Simulation summary

At the PET-OMat-S (machine-learned potential) level, ordered Sn0.5GeSi1.5N4 (space group Pm, No. 6) shows a lowest Γ-point phonon frequency excluding acoustic modes (imaginary reported as negative) of 84.91 1/cm.
At the DFT (PBEsol) level, Al2NP (space group P3m1, No. 156) (+1% biaxial strain in the (0001) plane) shows a lowest Γ-point phonon frequency excluding acoustic modes (imaginary reported as negative) of 143.9 1/cm.
At the DFT (PBEsol) level, NaMgBi (space group P4/nmm) shows a lowest Γ-point phonon frequency excluding acoustic modes (imaginary reported as negative) of 54.96 1/cm.
According to vdW-DF-C09, SnTiCa2O6 (space group Fm-3m, No. 225) has a lowest Γ-point phonon frequency excluding acoustic modes (imaginary reported as negative) of -227.7 1/cm.
At the PET-OMat-S (machine-learned potential) level, Re2LaSiC (space group Cmcm, No. 63) shows a lowest Γ-point phonon frequency excluding acoustic modes (imaginary reported as negative) of 43.92 1/cm.
According to DFT (PBEsol), ordered CuIn0.5Al0.5O2 (space group C2/m, No. 12) (+0.5% biaxial strain in the (001) plane) has a lowest Γ-point phonon frequency excluding acoustic modes (imaginary reported as negative) of 105.3 1/cm.
At the MACE-MPA-0 (machine-learned potential) level, Nb3Zr3C4 (space group P3m1, No. 156) shows a lowest Γ-point phonon frequency excluding acoustic modes (imaginary reported as negative) of -69.38 1/cm.
According to MACE-MPA-0 (machine-learned potential), ordered Ta0.5Nb0.5MoP2 (space group Pmm2, No. 25) has a lowest Γ-point phonon frequency excluding acoustic modes (imaginary reported as negative) of 82.89 1/cm.
At the revPBE level, ε-TiH2 (space group I4/mmm) (+1% biaxial strain in the (110) plane) shows a lowest Γ-point phonon frequency excluding acoustic modes (imaginary reported as negative) of 1068 1/cm.
According to MACE-MPA-0 (machine-learned potential), BeGeBi2 (space group R3m, No. 160) has a lowest Γ-point phonon frequency excluding acoustic modes (imaginary reported as negative) of 33.67 1/cm.
At the DFT (PBEsol) level, Al2CuRh (space group P4/mmm, No. 123) (-2% biaxial strain in the (001) plane) shows a lowest Γ-point phonon frequency excluding acoustic modes (imaginary reported as negative) of 133.4 1/cm.
According to DFT (PBE), Cd2AsBr (space group P3m1) (+1% biaxial strain in the (0001) plane, other dimensions held) has a lowest Γ-point phonon frequency excluding acoustic modes (imaginary reported as negative) of 27.91 1/cm.